formula, system, theory, remark, result
an O vacancy near the interface of amorphous HfO2 on amorphous InGa3Zn2O8, "0.9 Å into the amorphous HfO2 from interface 2, at a site bonded to 2 Hf + 1 Zn", HSE, one site in one model; one charge is only metastable; not converged with the cell's size; a lower structure may be missing; this method missed its lab check; includes rebonding, "unrelaxed trap level (+1 → +2, initial-state geometry) above the valence band top of amorphous InGa3Zn2O8 1.87 eV; E_relax after vertical transition (+1 → +2) 1.87 eV; configuration coordinate displacement ΔQ for the +2/+1 transition 12.2 amu^½ Å"
an O vacancy near the interface of amorphous Al2O3 on amorphous InGa3Zn2O8, "5.0 Å into the amorphous InGa3Zn2O8 from interface 2, at a site bonded to 2 Ga + 2 Zn", HSE, one site in one model; a metastable level; the glass itself may hold the carrier; this method missed its lab check; includes rebonding, "unrelaxed trap level (+1 → 0, initial-state geometry) above the valence band top of amorphous InGa3Zn2O8 3.52 eV; E_relax after vertical transition (+1 → 0) 1.08 eV; unrelaxed trap level (0 → +1, initial-state geometry) above the valence band top of amorphous InGa3Zn2O8 0.63 eV; E_relax after vertical transition (0 → +1) 1.82 eV; configuration coordinate displacement ΔQ for the +1/0 transition 11.8 amu^½ Å"